Simulation summary

r2SCAN+rVV10 gives K(110) on MoN(10−10) (δ-MoN structure) (remark: this method failed its lab check) a work of interfacial separation per unit area of 1.01 J/m2, a W_adh (upper limit 2 × metal surface energy) of 0.26 J/m2 and an angle of contact of 0 degrees.

r2SCAN+rVV10 predicts that NiAl(110) on LiYF4(101) (scheelite structure) (remark: this method failed a lab check: a work of adhesion's change between two substrates) has a work of interfacial separation per unit area of 0.56 J/m2, a W_adh (upper limit 2 × metal surface energy) of 0.56 J/m2 and an angle of contact of 136 degrees.

r2SCAN+rVV10 gives R-3c LaAlO3(10-14) on P21/m HfS3(001) an interface separation energy of 0.39 J/m2, a smallest cross-interface atomic separation of 3.07 Å and an interface dipole potential of 0.24 eV.

r2SCAN+rVV10 predicts that Fm-3m PbS(111) on R-3m Ca2AsI(0001) has an interface separation energy of 0.24 J/m2, a smallest cross-interface atomic separation of 3.75 Å and an interface dipole potential of -0.72 eV.

r2SCAN+rVV10 gives Pm-3n Nb3Te(111) on Fm-3m HfO2(111) (remark: this method failed a lab check: work of separation) an interface separation energy of 2.07 J/m2.

r2SCAN+rVV10 predicts that rhombohedral RbSmSe2(10-14) with an orthorhombic ZrSi(111) overlayer (remark: this method failed a lab check: work of separation) has an interface separation energy of 0.96 J/m2.

r2SCAN+rVV10 gives tetragonal Bi2O2Te(101) with a hexagonal LaCu2(10-10) overlayer (remark: this method failed a lab check: work of separation) an interface separation energy of 2.35 J/m2.

r2SCAN+rVV10 gives trigonal PtS2(0001) with a tetragonal BaZrN2(001) overlayer an interface separation energy of 0.65 J/m2, a smallest cross-interface atomic separation of 3.32 Å and an interface dipole potential of -2.57 eV.